Calculated properties

With HSE06 hybrid DFT, we obtain for Br6RbTeTl (F-43m) a computed VBM–CBM gap of 2.38 eV.
With r2SCAN meta-GGA, we obtain for CEuN2 (Pnma) a magnetization M of 1.75 Bohr magnetons per atom.